Relaxed structures from a DFT study of the reaction O-Ge(OMe)3* + Te(SiMe3)2 → O-Ge(OMe)2(Te(SiMe3))* + SiMe3(OMe) (ligand swap with a co-reactant; following O-H* + Ge(OMe)4 → O-Ge(OMe)3* + MeOH; the grafted Ge is bonded to one O of the surface) on α-cristobalite SiO2(101) with 4.9 single silanols per nm²

They can include metastable forms, forms that only their symmetry keeps from distorting, and reference structures, such as a clean host or a free molecule. Many lattices were held, and may come from another functional. Learned potentials proposed many of the starting structures, and made any amorphous part.

A slab (9 C, 1 Ge, 42 H, 67 O, 34 Si and 1 Te atoms), relaxed in r2SCAN+rVV10 with the first 40 atoms held:
154
Lattice="12.8567 0 0 -2.0524 12.6918 0 0 0 30" pbc="T T F"
H 7.08 2.814 6
H 3.353 5.987 6
H -0.375 9.16 6
H 8.755 12.333 6
H 1.73 0.184 6.474
H 10.859 3.357 6.474
H 7.132 6.53 6.474
H 3.405 9.703 6.474
O 5.86 1.102 7.332
O 2.133 4.275 7.332
O 11.262 7.448 7.332
O 7.535 10.621 7.332
Si 6.589 2.542 7.355
Si 2.862 5.715 7.355
Si -0.866 8.888 7.355
Si 8.264 12.061 7.355
Si 2.254 0.295 7.843
O 9.267 0.518 7.774
Si 11.383 3.467 7.843
O 5.539 3.691 7.774
Si 7.656 6.64 7.843
O 1.812 6.864 7.774
Si 3.929 9.813 7.843
O 10.941 10.037 7.774
O 0 2.816 7.898
O 9.129 5.989 7.898
O 5.402 9.162 7.898
O 1.675 12.335 7.898
Si 5.232 0.017 8.345
O 2.383 1.84 8.29
Si 1.505 3.19 8.345
O 11.512 5.013 8.29
Si 10.634 6.363 8.345
O 7.785 8.186 8.29
Si 6.907 9.536 8.345
O 4.058 11.358 8.29
O 7.806 2.577 8.414
O 4.078 5.75 8.414
O 0.351 8.923 8.414
O 9.481 12.096 8.414
Si 9.11 1.722 8.845
Si 10.775 11.237 8.847
O 10.41 2.679 8.866
Si 5.38 4.893 8.851
O 6.681 5.85 8.865
Si 1.65 8.064 8.858
O 2.952 9.022 8.867
O -0.772 12.186 8.87
O 5.239 0.615 9.844
O 1.548 3.843 9.819
O 10.697 7.009 9.816
O 6.883 10.172 9.838
O 8.942 1.148 10.345
O 5.214 4.301 10.347
O 10.504 10.658 10.327
O 1.465 7.482 10.354
O 0.186 2.106 11.209
O 9.218 5.338 11.194
Si 10.013 6.748 11.244
Si 4.628 0.414 11.322
Si 0.901 3.559 11.264
O 5.475 8.539 11.328
Si 6.282 9.941 11.321
O 1.826 11.681 11.432
O 3.612 1.629 11.64
O -0.165 4.722 11.615
O 8.991 7.952 11.557
O 5.294 11.152 11.743
Si 11.083 10.805 11.83
Si 9.483 1.38 11.853
Si 5.712 4.529 11.873
Si 1.948 7.661 11.893
O -0.31 10.139 11.879
O 10.946 0.746 12.077
O 7.183 3.904 12.127
O 3.421 7.039 12.114
O 9.6 2.946 12.227
O 5.833 6.096 12.228
O -1.61 12.361 12.242
Si 12.503 1.067 12.337
Si 8.73 4.301 12.344
O 2.054 9.215 12.31
O 5.836 0.51 12.402
O 2.057 3.614 12.395
O 11.16 6.74 12.385
Si 4.954 7.444 12.411
O 7.488 9.94 12.399
Si 1.16 10.561 12.408
Si -0.381 5.868 12.744
Si 8.792 9.047 12.735
O 8.446 0.634 12.834
Si 3.388 2.773 12.771
O 4.669 3.759 12.84
O 0.901 6.845 12.827
O 10.076 10.027 12.831
Si 5.107 12.356 12.804
O -0.139 1.753 13.801
O 8.958 4.99 13.809
O 5.097 8.02 13.92
O 1.002 11.08 13.922
H 9.875 4.972 14.128
O 8.493 8.274 14.134
H 0.76 1.702 14.16
O 3.067 2.103 14.213
O -0.755 5.165 14.169
H 8.724 7.336 14.178
H 5.988 8.198 14.25
O 4.884 11.785 14.305
H -0.334 4.32 14.367
H 1.659 11.654 14.365
H 3.708 1.445 14.546
H 7.118 2.431 14.78
H 9.743 11.925 15.138
O 4.51 0.061 15.398
H 8.621 1.644 15.354
H -1.398 11.673 15.486
C 7.675 2.096 15.663
H 4.041 9.52 15.704
Ge 4.193 12.42 15.778
C 10.45 11.624 15.916
H 2.628 0.075 16.214
H 11.994 2.185 16.242
H 8.028 9.439 16.218
H 10.251 10.575 16.155
H 7.879 2.956 16.3
H 6.353 9.985 16.32
O 6.906 1.18 16.458
H 2.52 10.014 16.492
C 3.657 0.19 16.56
C 3.604 9.919 16.624
H 0.84 1.946 16.667
C 7.141 9.45 16.854
H 3.787 1.177 17.013
C -0.19 1.82 17.022
H 6.821 8.41 16.995
O 4.196 11.177 16.999
H 1.829 12.107 17.297
Si 12.318 0.024 17.424
H 3.804 9.227 17.444
H -0.314 2.446 17.91
Te 9.926 0.039 18.211
Si 7.496 10.25 18.502
H -0.384 12.328 18.476
H 9.838 9.404 18.594
C -1.425 12.183 18.788
H -1.547 11.132 19.056
H 5.169 10.658 19.242
C 8.983 9.416 19.275
H 8.732 8.374 19.505
C 6.028 10.119 19.648
H 0.463 0.088 19.688
H 5.746 9.067 19.777
H 9.288 9.905 20.203
H 6.258 10.53 20.634

A slab (9 C, 1 Ge, 42 H, 67 O, 34 Si and 1 Te atoms), relaxed in r2SCAN+rVV10 with the first 40 atoms held:
154
Lattice="12.8567 0 0 -2.0524 12.6918 0 0 0 30" pbc="T T F"
H 7.08 2.814 6
H 3.353 5.987 6
H -0.375 9.16 6
H 8.755 12.333 6
H 1.73 0.184 6.474
H 10.859 3.357 6.474
H 7.132 6.53 6.474
H 3.405 9.703 6.474
O 5.86 1.102 7.332
O 2.133 4.275 7.332
O 11.262 7.448 7.332
O 7.535 10.621 7.332
Si 6.589 2.542 7.355
Si 2.862 5.715 7.355
Si -0.866 8.888 7.355
Si 8.264 12.061 7.355
Si 2.254 0.295 7.843
O 9.267 0.518 7.774
Si 11.383 3.467 7.843
O 5.539 3.691 7.774
Si 7.656 6.64 7.843
O 1.812 6.864 7.774
Si 3.929 9.813 7.843
O 10.941 10.037 7.774
O 0 2.816 7.898
O 9.129 5.989 7.898
O 5.402 9.162 7.898
O 1.675 12.335 7.898
Si 5.232 0.017 8.345
O 2.383 1.84 8.29
Si 1.505 3.19 8.345
O 11.512 5.013 8.29
Si 10.634 6.363 8.345
O 7.785 8.186 8.29
Si 6.907 9.536 8.345
O 4.058 11.358 8.29
O 7.806 2.577 8.414
O 4.078 5.75 8.414
O 0.351 8.923 8.414
O 9.481 12.096 8.414
Si 10.773 11.235 8.839
Si 9.112 1.72 8.853
O 10.409 2.682 8.865
Si 5.379 4.893 8.853
O 6.681 5.85 8.865
Si 1.649 8.064 8.851
O 2.953 9.021 8.867
O -0.773 12.185 8.87
O 5.245 0.625 9.835
O 1.552 3.856 9.814
O 10.698 7.016 9.814
O 6.875 10.17 9.845
O 1.452 7.463 10.336
O 10.479 10.629 10.301
O 8.99 1.143 10.363
O 5.214 4.308 10.352
O 0.22 2.113 11.214
O 9.239 5.335 11.188
Si 10.03 6.746 11.247
Si 4.666 0.429 11.326
Si 0.928 3.569 11.268
O 5.529 8.553 11.398
Si 6.324 9.96 11.354
O 1.891 11.688 11.466
O 3.636 1.634 11.635
O -0.144 4.721 11.638
O 9.002 7.936 11.589
O -0.253 10.115 11.728
Si -1.721 10.773 11.769
O 5.343 11.163 11.819
Si 9.53 1.383 11.875
Si 5.727 4.525 11.875
Si 1.976 7.649 11.858
O 3.447 7.006 12.03
O 11.001 0.778 12.148
O 7.201 3.899 12.104
O 9.624 2.955 12.233
O 5.858 6.091 12.243
O -1.562 12.332 12.159
Si 12.583 1.047 12.336
Si 8.742 4.302 12.335
O 2.105 9.203 12.261
O 5.901 0.573 12.362
O 2.095 3.63 12.386
O 11.183 6.738 12.382
Si 4.957 7.426 12.414
O 7.564 9.971 12.4
Si 1.181 10.53 12.363
Si -0.35 5.886 12.747
Si 8.855 9.06 12.746
Si 3.414 2.771 12.772
O 0.939 6.853 12.819
O 10.17 10 12.814
O 8.499 0.641 12.876
O 4.696 3.755 12.855
Si 5.124 12.395 12.85
O 0.075 1.651 13.811
O 8.956 4.993 13.803
O 4.981 7.955 13.947
O 0.909 10.971 13.876
H 1.022 1.672 14.039
O 3.052 2.087 14.196
H 9.859 4.932 14.151
O -0.711 5.222 14.195
H 8.776 7.38 14.207
O 8.585 8.327 14.174
H 5.825 8.225 14.327
H 1.526 11.556 14.387
O 4.82 11.886 14.355
H 8.111 11.939 14.423
H 3.664 1.399 14.544
H -0.165 4.482 14.48
H 7.579 2.328 14.642
H 9.851 12.043 14.745
H 9.748 2.312 14.887
C 8.868 11.924 15.212
H 11.44 2.585 15.295
O 2.225 12.601 15.342
H 6.584 3.561 15.443
H 3.54 9.752 15.482
C 7.039 2.574 15.562
C 10.47 2.294 15.704
H 8.849 10.938 15.683
O 5.977 1.671 15.805
H 5.954 9.972 15.756
Ge 4.03 12.586 15.784
H 7.406 9.031 16.126
H 0.32 12.502 16.098
C 3.372 0.09 16.443
Si 10.651 0.595 16.447
H 7.747 2.614 16.397
H 2.103 10.234 16.416
H 10.163 3.028 16.455
C 6.448 9.374 16.524
C 3.182 10.069 16.467
H 5.824 8.496 16.723
H 3.367 1.138 16.76
O 3.884 11.228 16.947
H 0.096 0.909 17.201
H 3.386 9.269 17.184
H 1.597 12.152 17.293
Te 8.452 0.156 17.672
C 12.021 0.642 17.715
H 9.192 10.218 17.996
Si 6.699 10.349 18.097
H 10.122 12.375 18.214
H 11.832 1.398 18.481
C 8.425 10.053 18.756
H 8.501 9.006 19.072
H 4.459 10.243 19.162
C 5.469 9.936 19.437
H 5.47 8.855 19.615
H 8.651 10.68 19.622
H 5.735 10.431 20.375

A slab (9 C, 1 Ge, 42 H, 67 O, 34 Si and 1 Te atoms), relaxed in r2SCAN+rVV10 with the first 40 atoms held:
154
Lattice="12.8567 0 0 -2.0524 12.6918 0 0 0 30" pbc="T T F"
H 7.08 2.814 6
H 3.353 5.987 6
H -0.375 9.16 6
H 8.755 12.333 6
H 1.73 0.184 6.474
H 10.859 3.357 6.474
H 7.132 6.53 6.474
H 3.405 9.703 6.474
O 5.86 1.102 7.332
O 2.133 4.275 7.332
O 11.262 7.448 7.332
O 7.535 10.621 7.332
Si 6.589 2.542 7.355
Si 2.862 5.715 7.355
Si -0.866 8.888 7.355
Si 8.264 12.061 7.355
Si 2.254 0.295 7.843
O 9.267 0.518 7.774
Si 11.383 3.467 7.843
O 5.539 3.691 7.774
Si 7.656 6.64 7.843
O 1.812 6.864 7.774
Si 3.929 9.813 7.843
O 10.941 10.037 7.774
O 0 2.816 7.898
O 9.129 5.989 7.898
O 5.402 9.162 7.898
O 1.675 12.335 7.898
Si 5.232 0.017 8.345
O 2.383 1.84 8.29
Si 1.505 3.19 8.345
O 11.512 5.013 8.29
Si 10.634 6.363 8.345
O 7.785 8.186 8.29
Si 6.907 9.536 8.345
O 4.058 11.358 8.29
O 7.806 2.577 8.414
O 4.078 5.75 8.414
O 0.351 8.923 8.414
O 9.481 12.096 8.414
Si 9.111 1.722 8.846
Si 10.775 11.236 8.849
O 10.41 2.681 8.865
Si 5.379 4.892 8.852
O 6.681 5.848 8.865
Si 1.649 8.066 8.854
O 2.955 9.018 8.866
O -0.774 12.188 8.869
O 5.241 0.633 9.838
O 1.542 3.82 9.83
O 10.678 7.008 9.821
O 6.918 10.177 9.829
O 8.958 1.15 10.349
O 5.2 4.305 10.348
O 10.514 10.653 10.33
O 1.439 7.497 10.351
O 9.202 5.334 11.197
Si 4.604 0.387 11.302
O 0.142 2.111 11.25
Si 0.893 3.547 11.277
Si 10.002 6.742 11.252
O 5.488 8.527 11.271
Si 6.285 9.937 11.293
O 1.782 11.658 11.31
O 3.596 1.605 11.647
O -0.155 4.73 11.614
O 8.976 7.935 11.596
O 5.299 11.158 11.669
Si 11.072 10.804 11.841
Si 9.454 1.387 11.871
Si 5.684 4.528 11.878
Si 1.937 7.677 11.882
O -0.315 10.16 11.926
O 7.156 3.908 12.135
O 3.412 7.047 12.062
O 10.911 0.757 12.157
O 9.57 2.953 12.245
O 5.802 6.095 12.241
O 2.05 9.225 12.323
O -1.645 12.361 12.256
O 5.791 0.439 12.401
Si 12.476 1.068 12.381
O 2.042 3.583 12.415
Si 8.701 4.309 12.352
O 11.155 6.73 12.388
Si 4.941 7.461 12.37
O 7.469 9.933 12.397
Si 1.178 10.591 12.384
Si -0.377 5.873 12.743
O 8.384 0.649 12.826
Si 3.374 2.737 12.787
O 4.641 3.75 12.843
O 0.9 6.859 12.826
Si 8.772 9.047 12.758
O 10.061 10.022 12.835
Si 5.081 12.313 12.781
O 8.921 5.011 13.812
O 1.15 11.261 13.843
O -0.12 1.718 13.859
O 5.046 8.085 13.858
H 0.801 1.676 14.165
O 3.047 2.082 14.234
H 9.829 4.97 14.151
O -0.722 5.168 14.175
H 8.65 7.362 14.222
H 5.916 8.319 14.2
O 8.46 8.309 14.175
O 4.949 11.656 14.246
H -0.296 4.321 14.354
H 6.571 2.229 14.543
H 7.658 11.551 14.498
H 3.693 1.462 14.629
H 1.761 11.006 14.569
H 3.075 6.229 14.776
H 9.333 11.951 14.901
H 8.895 1.873 14.988
H 5.642 5.447 15.041
H 2.503 7.89 14.975
H 10.597 2.186 15.331
C 8.369 11.64 15.321
O 5.266 0.884 15.484
C 6.003 2.115 15.474
H 5.28 2.929 15.539
C 2.635 6.936 15.492
C 9.642 1.892 15.784
H 1.652 6.554 15.796
H 8.496 10.654 15.775
O 2.857 10.845 15.836
Ge 4.14 12.067 15.757
H 6.533 6.678 15.942
C 5.954 5.754 16.044
H 6.683 2.175 16.331
H 6.632 4.984 16.429
H 9.352 2.649 16.517
H 3.23 3.987 16.452
Si 9.873 0.215 16.558
O 3.462 7.147 16.625
H 1.708 9.508 16.858
C 2.455 10.27 17.085
Si 4.503 5.999 17.196
C 3.597 4.378 17.408
H 12.027 0.651 17.635
H 3.299 9.778 17.574
H 2.016 11.024 17.746
Te 5.679 12.118 17.75
H 4.247 3.611 17.843
C 11.051 0.314 18.003
H 2.735 4.497 18.072
H 9.141 12.033 18.48
H 5.557 7.66 18.677
H 10.716 1.027 18.761
C 5.09 6.681 18.824
H 5.83 6.026 19.294
H 4.259 6.809 19.524

A slab (9 C, 1 Ge, 42 H, 67 O, 34 Si and 1 Te atoms), relaxed in r2SCAN+rVV10 with the first 40 atoms held:
154
Lattice="12.8567 0 0 -2.0524 12.6918 0 0 0 30" pbc="T T F"
H 7.08 2.814 6
H 3.353 5.987 6
H -0.375 9.16 6
H 8.755 12.333 6
H 1.73 0.184 6.474
H 10.859 3.357 6.474
H 7.132 6.53 6.474
H 3.405 9.703 6.474
O 5.86 1.102 7.332
O 2.133 4.275 7.332
O 11.262 7.448 7.332
O 7.535 10.621 7.332
Si 6.589 2.542 7.355
Si 2.862 5.715 7.355
Si -0.866 8.888 7.355
Si 8.264 12.061 7.355
Si 2.254 0.295 7.843
O 9.267 0.518 7.774
Si 11.383 3.467 7.843
O 5.539 3.691 7.774
Si 7.656 6.64 7.843
O 1.812 6.864 7.774
Si 3.929 9.813 7.843
O 10.941 10.037 7.774
O 0 2.816 7.898
O 9.129 5.989 7.898
O 5.402 9.162 7.898
O 1.675 12.335 7.898
Si 5.232 0.017 8.345
O 2.383 1.84 8.29
Si 1.505 3.19 8.345
O 11.512 5.013 8.29
Si 10.634 6.363 8.345
O 7.785 8.186 8.29
Si 6.907 9.536 8.345
O 4.058 11.358 8.29
O 7.806 2.577 8.414
O 4.078 5.75 8.414
O 0.351 8.923 8.414
O 9.481 12.096 8.414
Si 9.104 1.722 8.843
O 10.409 2.673 8.867
Si 5.38 4.89 8.852
O 6.68 5.849 8.866
Si 1.651 8.067 8.859
O 2.957 9.018 8.865
Si 10.776 11.238 8.85
O -0.773 12.188 8.868
O 5.275 0.637 9.834
O 1.536 3.819 9.833
O 10.67 7.013 9.817
O 6.924 10.161 9.834
O 8.881 1.15 10.333
O 5.211 4.283 10.342
O 10.527 10.666 10.339
O 1.461 7.527 10.373
O 0.122 2.123 11.238
O 9.237 5.304 11.201
O 1.815 11.623 11.244
Si 4.626 0.358 11.283
Si 0.906 3.541 11.292
Si 10.005 6.73 11.251
O 5.504 8.503 11.297
Si 6.292 9.916 11.296
O 3.588 1.551 11.619
O 8.964 7.911 11.603
O -0.118 4.738 11.659
O 5.292 11.132 11.652
Si 9.435 1.345 11.837
Si 5.703 4.49 11.872
Si 1.947 7.7 11.913
Si 11.072 10.819 11.855
O 10.891 0.673 11.984
O -0.308 10.191 11.953
O 7.183 3.888 12.125
O 3.417 7.069 12.116
O 9.587 2.903 12.241
O 5.803 6.058 12.231
Si 12.42 1.069 12.338
Si 8.733 4.27 12.349
O -1.664 12.372 12.296
O 5.789 0.395 12.414
O 2.08 3.542 12.407
O 11.168 6.747 12.372
Si 4.963 7.429 12.391
O 2.049 9.247 12.376
O 7.475 9.931 12.402
Si 1.193 10.622 12.369
O 8.397 0.606 12.83
Si 3.407 2.683 12.766
O 4.67 3.695 12.831
Si -0.37 5.897 12.762
O 0.907 6.883 12.849
Si 8.774 9.037 12.752
O 10.07 10.001 12.832
Si 5.091 12.277 12.774
O -0.288 1.796 13.778
O 8.964 4.963 13.812
O 1.179 11.404 13.781
O 5.142 8.016 13.894
H 9.88 4.939 14.133
H 2.965 1.052 14.215
O 3.258 1.976 14.222
O -0.77 5.249 14.201
H 6.051 8.202 14.167
O 8.443 8.304 14.173
O 4.952 11.57 14.217
H 8.714 7.38 14.25
H 8.779 11.949 14.385
H 0.045 1.26 14.529
H 1.826 11.256 14.506
H -0.218 4.539 14.553
H 7.205 1.985 14.727
H 5.46 1.828 15.082
H 7.349 11.513 15.317
H 10.618 2.153 15.433
C 8.439 11.592 15.361
C 6.456 1.916 15.523
H 1.352 3.395 15.488
H 8.846 10.589 15.514
O 2.804 11.305 15.882
Ge 4.484 11.874 15.867
H 6.496 2.826 16.123
H 6.498 9.404 16.119
H -0.237 3.554 16.291
H 4.753 9.086 16.282
O 6.752 0.824 16.414
H 9.225 1.696 16.439
C 10.32 1.772 16.413
C 0.845 3.553 16.446
Te -1.364 12.653 16.591
Si 10.996 0.06 16.727
H 1.138 4.53 16.845
C 5.621 9.553 16.759
H 3.67 1.898 16.932
H 1.197 10.64 16.953
O 5.424 10.95 17.01
H 10.618 2.494 17.179
C 2.195 11.031 17.152
Si 1.308 2.182 17.628
H 5.803 9.075 17.724
H 2.776 10.29 17.709
H 2.104 11.945 17.747
C 3.158 2.134 17.868
H 3.512 3.116 18.201
H 7.303 12.104 18.429
C 8.398 12.137 18.4
H 3.45 1.401 18.624
H 8.776 11.13 18.593
H 12.2 2.432 19.138
H 10.803 0.097 19.204
C 0.429 2.411 19.262
H 0.731 3.36 19.72
H 0.673 1.605 19.959

A slab (9 C, 1 Ge, 42 H, 67 O, 34 Si and 1 Te atoms), relaxed in r2SCAN+rVV10 with the first 40 atoms held:
154
Lattice="12.8567 0 0 -2.0524 12.6918 0 0 0 30" pbc="T T F"
H 7.08 2.814 6
H 3.353 5.987 6
H -0.375 9.16 6
H 8.755 12.333 6
H 1.73 0.184 6.474
H 10.859 3.357 6.474
H 7.132 6.53 6.474
H 3.405 9.703 6.474
O 5.86 1.102 7.332
O 2.133 4.275 7.332
O 11.262 7.448 7.332
O 7.535 10.621 7.332
Si 6.589 2.542 7.355
Si 2.862 5.715 7.355
Si -0.866 8.888 7.355
Si 8.264 12.061 7.355
Si 2.254 0.295 7.843
O 9.267 0.518 7.774
Si 11.383 3.467 7.843
O 5.539 3.691 7.774
Si 7.656 6.64 7.843
O 1.812 6.864 7.774
Si 3.929 9.813 7.843
O 10.941 10.037 7.774
O 0 2.816 7.898
O 9.129 5.989 7.898
O 5.402 9.162 7.898
O 1.675 12.335 7.898
Si 5.232 0.017 8.345
O 2.383 1.84 8.29
Si 1.505 3.19 8.345
O 11.512 5.013 8.29
Si 10.634 6.363 8.345
O 7.785 8.186 8.29
Si 6.907 9.536 8.345
O 4.058 11.358 8.29
O 7.806 2.577 8.414
O 4.078 5.75 8.414
O 0.351 8.923 8.414
O 9.481 12.096 8.414
Si 9.109 1.72 8.849
Si 10.776 11.238 8.85
O 10.408 2.68 8.865
Si 5.379 4.891 8.851
O 6.68 5.849 8.865
Si 1.652 8.067 8.856
O 2.956 9.02 8.866
O -0.773 12.188 8.868
O 5.241 0.656 9.827
O 1.539 3.832 9.821
O 10.663 7.008 9.824
O 6.904 10.174 9.828
O 8.951 1.134 10.347
O 5.202 4.291 10.341
O 10.529 10.663 10.338
O 1.462 7.509 10.362
O 0.138 2.112 11.229
O 9.198 5.347 11.226
Si 4.601 0.395 11.287
Si 0.886 3.55 11.263
Si 9.999 6.754 11.266
O 5.513 8.526 11.326
Si 6.285 9.948 11.299
O 1.806 11.648 11.256
O 3.571 1.587 11.649
O -0.171 4.727 11.598
O 8.988 7.956 11.627
O 5.279 11.155 11.664
Si 11.091 10.828 11.847
Si 9.456 1.369 11.868
Si 5.688 4.503 11.871
Si 1.95 7.677 11.899
O -0.296 10.183 11.945
O 10.917 0.742 12.138
O 7.162 3.885 12.125
O 3.427 7.066 12.11
O 9.579 2.94 12.22
O 5.81 6.07 12.229
O -1.626 12.382 12.265
O 5.794 0.459 12.381
Si 12.475 1.082 12.375
O 2.042 3.596 12.389
Si 8.705 4.29 12.356
O 11.168 6.743 12.39
Si 4.968 7.439 12.404
O 2.046 9.225 12.357
O 7.49 9.999 12.376
Si 1.209 10.613 12.362
Si -0.374 5.862 12.734
O 8.392 0.63 12.833
Si 3.359 2.735 12.78
O 4.646 3.721 12.829
O 0.914 6.835 12.821
Si 8.772 9.098 12.756
O 10.084 10.042 12.846
Si 5.072 12.317 12.769
O -0.136 1.763 13.838
O 8.924 4.946 13.835
O 1.272 11.384 13.773
O 5.126 8.016 13.913
H 0.774 1.699 14.173
O 3.004 2.108 14.227
H 9.838 4.925 14.154
O -0.727 5.148 14.161
H 6.028 8.198 14.211
O 8.378 8.421 14.184
O 4.881 11.659 14.234
H -0.361 4.265 14.302
H 8.785 7.581 14.424
H -0.913 8.305 14.378
H 6.588 2.19 14.523
H 1.676 11.017 14.588
H 3.646 1.514 14.665
H 0.702 8.616 15.021
H -0.552 9.855 15.127
C -0.365 8.782 15.197
O 5.189 0.959 15.496
C 6.039 2.127 15.468
H 10.218 10.582 15.466
H 5.386 2.996 15.55
H 3.365 9.002 15.582
H -0.105 12.308 15.646
Ge 3.974 12.112 15.666
H 9.401 12.109 15.787
H 10.172 6.622 16.019
O 2.695 10.947 15.972
H 6.901 12.58 16.008
H 6.738 2.117 16.309
C 9.83 11.219 16.264
H 1.215 1.067 16.353
C 3.108 9.64 16.432
H 6.641 10.87 16.405
H 9.519 8.205 16.514
C 1.635 0.081 16.585
H 0.211 5.881 16.574
C 10.23 7.418 16.773
H 9.028 10.674 16.767
C 6.484 11.895 16.753
Si -0.872 8.065 16.851
H 2.264 9.23 16.989
O 5.098 12.16 17.003
H 3.967 9.721 17.105
H 2.529 0.234 17.196
C 0.265 6.664 17.337
H 1.305 6.989 17.415
Si -1.709 11.759 17.475
H 9.927 6.992 17.733
H 7.005 12.036 17.702
H -0.025 6.229 18.297
H 11.952 0.987 18.4
Te -0.667 9.79 18.675
C 12.423 0.096 18.83
H 9.607 12.223 19.371
H 0.311 0.43 19.557

A slab (9 C, 1 Ge, 42 H, 67 O, 34 Si and 1 Te atoms), relaxed in r2SCAN+rVV10 with the first 40 atoms held:
154
Lattice="12.8567 0 0 -2.0524 12.6918 0 0 0 30" pbc="T T F"
H 7.08 2.814 6
H 3.353 5.987 6
H -0.375 9.16 6
H 8.755 12.333 6
H 1.73 0.184 6.474
H 10.859 3.357 6.474
H 7.132 6.53 6.474
H 3.405 9.703 6.474
O 5.86 1.102 7.332
O 2.133 4.275 7.332
O 11.262 7.448 7.332
O 7.535 10.621 7.332
Si 6.589 2.542 7.355
Si 2.862 5.715 7.355
Si -0.866 8.888 7.355
Si 8.264 12.061 7.355
Si 2.254 0.295 7.843
O 9.267 0.518 7.774
Si 11.383 3.467 7.843
O 5.539 3.691 7.774
Si 7.656 6.64 7.843
O 1.812 6.864 7.774
Si 3.929 9.813 7.843
O 10.941 10.037 7.774
O 0 2.816 7.898
O 9.129 5.989 7.898
O 5.402 9.162 7.898
O 1.675 12.335 7.898
Si 5.232 0.017 8.345
O 2.383 1.84 8.29
Si 1.505 3.19 8.345
O 11.512 5.013 8.29
Si 10.634 6.363 8.345
O 7.785 8.186 8.29
Si 6.907 9.536 8.345
O 4.058 11.358 8.29
O 7.806 2.577 8.414
O 4.078 5.75 8.414
O 0.351 8.923 8.414
O 9.481 12.096 8.414
Si 5.379 4.891 8.849
Si 10.774 11.237 8.848
Si 9.109 1.721 8.85
O 10.409 2.678 8.864
O 6.679 5.85 8.865
Si 1.651 8.067 8.859
O 2.956 9.02 8.865
O -0.774 12.186 8.868
O 5.242 0.64 9.835
O 1.531 3.823 9.828
O 10.683 7.016 9.816
O 6.912 10.168 9.832
O 5.203 4.289 10.337
O 10.5 10.658 10.328
O 8.947 1.155 10.355
O 1.464 7.511 10.367
O 9.21 5.333 11.185
Si 10 6.746 11.242
Si 4.594 0.397 11.294
O 0.138 2.12 11.262
Si 0.888 3.557 11.278
O 5.463 8.542 11.298
Si 6.273 9.942 11.294
O 1.772 11.665 11.284
O 3.587 1.612 11.639
O -0.157 4.745 11.614
O 8.966 7.939 11.573
O 5.292 11.172 11.652
Si 11.059 10.812 11.837
Si 9.449 1.386 11.878
Si 5.69 4.521 11.863
Si 1.932 7.694 11.91
O -0.328 10.162 11.906
O 10.906 0.751 12.14
O 7.166 3.912 12.125
O 3.406 7.075 12.136
O 5.805 6.093 12.201
O 9.573 2.953 12.254
Si 8.71 4.312 12.345
O 2.033 9.248 12.35
O -1.65 12.365 12.259
O 5.779 0.441 12.401
Si 12.467 1.073 12.391
O 2.051 3.604 12.399
O 11.148 6.744 12.381
Si 4.951 7.452 12.391
O 7.458 9.941 12.398
Si 1.158 10.613 12.364
Si -0.387 5.881 12.747
Si 8.76 9.048 12.735
O 8.378 0.648 12.836
Si 3.374 2.751 12.779
O 4.654 3.746 12.83
O 0.886 6.872 12.836
O 10.046 10.023 12.829
Si 5.074 12.318 12.77
O 8.927 5.034 13.798
O 1.118 11.333 13.801
O -0.151 1.725 13.865
O 5.149 8.032 13.895
H 9.834 5 14.139
O 8.434 8.291 14.144
H 0.742 1.633 14.232
O 3.053 2.112 14.228
O -0.757 5.17 14.168
H 8.658 7.35 14.187
H 6.059 8.202 14.174
O 4.906 11.639 14.229
H -0.363 4.306 14.343
H 3.699 1.51 14.644
H 6.622 2.169 14.577
H 11.285 8.3 14.576
H 1.656 11.05 14.575
H -0.258 9.422 14.944
C -0.918 8.663 15.376
O 5.229 0.921 15.536
C 6.078 2.089 15.525
H 3.61 9.099 15.457
H 10.471 11.461 15.476
H 5.424 2.956 15.625
H 9.039 10.44 15.641
H -0.304 7.826 15.72
Ge 3.994 12.06 15.667
O 2.666 10.928 15.889
H 0.169 12.499 15.919
H 6.978 12.186 16.097
C 3.011 9.567 16.244
C 9.912 10.833 16.174
H 6.782 2.064 16.361
H 2.067 9.037 16.371
H 0.672 0.485 16.454
H 6.461 10.529 16.483
H 2.157 1.431 16.625
C 1.738 0.419 16.685
H 9.117 7.707 16.719
Si 10.929 9.382 16.774
C 6.44 11.57 16.823
H 9.559 11.458 16.999
O 5.096 12.034 17.02
H 3.55 9.555 17.195
C 9.805 8.07 17.49
H 6.935 11.638 17.793
H 10.374 7.219 17.872
H 9.211 8.472 18.316
H 2.43 12.272 18.324
Si -0.044 12.475 18.419
Te -0.359 9.983 18.665
H 3.988 1.17 18.933
C 3.767 0.098 18.968
H 12.643 0.471 19.29
H 0.992 1.747 19.525
C 0.826 0.665 19.569
H 1.881 12.446 19.993
H 0.958 0.342 20.605
